Calculated properties

Within DFT-PBE, the B-doped Pd Σ11(113) grain boundary is found to have a GB energy of 0.120 J m-2, a segregation energy E_seg of -0.463 eV per solute, a segregation energy of the least strongly bound solute atom of -0.463 eV and an excess volume per GB area ΔV/A of 0.260 angstrom.
Within a learned potential, on a structure that the potential relaxed and DFT didn't, Ca2Ge2LaPt (Pnma, #62) is found to have a mean atomic volume of the structure optimised with a machine-learned potential and not with DFT of 25.50 A^3/atom, a formation energy from a machine-learning potential on its own relaxed structure without DFT relaxation of -0.806 eV per atom and a MLP-predicted formation energy with respect to competing phases for a structure relaxed by the MLP only, without DFT of 75 meV per atom.
BNi4Tm (P6/mmm, #191) was studied in DFT-r2SCAN (remark: 4f moments left out), where its magnetization M equals 0.00 μB/atom. Experimentally, BNi4Tm (phase not stated) has a saturation moment per atom of 0.75 μB (1.5 K, at 9 T).
Within r2SCAN+rVV10, K3O4Rb (C2, #5) is found to have a volume of 19.2 A^3/atom.
Within DFT-r2SCAN, BaGe2Ni (Cmcm, #63) is found to have a volume of 21.8 A^3/atom.
Within DFT-r2SCAN, CoFeGe2Y (I-4m2, #119) is found to have a density of 7.10 g/cc, an E_coh of 4.73 eV per atom and a DOS(EF) of 0.31 per eV per atom.
Within a learned potential, on a structure that the potential relaxed and DFT didn't, BBa2O5Sc (Pnma, #62) is found to have a mean atomic volume of the structure optimised with a machine-learned potential and not with DFT of 13.77 A^3/atom, a formation energy from a machine-learning potential on its own relaxed structure without DFT relaxation of -3.333 eV per atom and a MLP-predicted formation energy with respect to competing phases for a structure relaxed by the MLP only, without DFT of 34 meV per atom.
Within DFT-r2SCAN, Hg2K2Na4O5 (I4/mmm, #139) is found to have an enthalpy of formation of -1.22 eV per atom.
CaCs2F4 (I4/mmm, #139) was studied in r2SCAN+rVV10, where its magnetization M equals 0.00 μB/atom.
Within DFT-r2SCAN, AgMo6S8 Chevrel phase is found to have an enthalpy of formation of -0.75 eV per atom.
the dimer-reconstructed HO–Si(CH2)(O)–O–Si–PH2 surface (strain: +0.5%) was studied in Quantum ESPRESSO (PBE, equivalent core), where its shift of the oxygen 1s core level equals 0.38 eV and its Si(2p) core-electron binding energy shift at the right atom equals 1.23 eV.
Within DFT-r2SCAN, a hydrogen interstitial in Ho2LuNi2 (C2/m, #12) (remark: 4f moments left out) is found to have a H–host binding energy for a single guest atom of 0.95 eV, an excess volume of the cell with one added H atom over the pristine cell of 4.1 Å^3 and a change in total magnetic moment of the cell on adding one H atom of -1.1 μB.
Ce2BiN2 (I4/mmm) was studied in DFT-r2SCAN, where its volume equals 21.7 A^3/atom.
Within DFT-r2SCAN, Ba2BiInO6 (C2/m, #12) is found to have a density of 7.61 g/cc, an energy relative to the most stable decomposition products of -34 meV per atom and an E_coh of 4.72 eV per atom.
GaAs, doped with 10^16.4 cm⁻³ C, grown at 500 °C with anion share 0.2 and 10^−1 bar of hydrogen, annealed at 400 °C was studied in VASP (PBEsol), where its log₁₀(p/cm⁻³) equals 16.60, its common logarithm of the solubility per cubic centimeter equals 10.78 and its supersaturation Δμ equals 0.864 eV.
Within PBEsol, at the excited state's structure, CaO9P2S (P21, #4) is found to have an energy depth of the 5d state of trivalent cerium below the conduction-band edge of 0.71 eV.